## ZrVSbO7 (P2_1/m, monoclinic)
r2SCAN+rVV10 results
enthalpy of formation: -2.55 eV per atom

## ScNi4Si3 (Amm2)
r²SCAN results
enthalpy of formation: -0.68 eV per atom

## Ti3V10O16 (Pm-3n, cubic)
r2SCAN+U results
enthalpy of formation: -2.47 eV per atom

## AlSbO3S (P2_1/c, monoclinic)
r2SCAN+rVV10 results
enthalpy of formation: -1.89 eV per atom

## Ba2La2NiAs4 (P2/m, monoclinic)
r²SCAN results
enthalpy of formation: -1.33 eV per atom

## LiBi2AsTe2 (P-3m1, trigonal)
r2SCAN+rVV10 results
enthalpy of formation: -0.39 eV per atom

## Mo9Ge (P2_1/m, monoclinic)
r²SCAN results
enthalpy of formation: -0.01 eV per atom

## Mg3Mn2N4 (I4/mmm, tetragonal)
r²SCAN results
enthalpy of formation: -0.59 eV per atom